compound	symmetry	theory	energy of formation [eV per atom]
YAg₂Sb₂ (yttrium silver antimonide)	Cmcm	r2SCAN meta-GGA	-0.54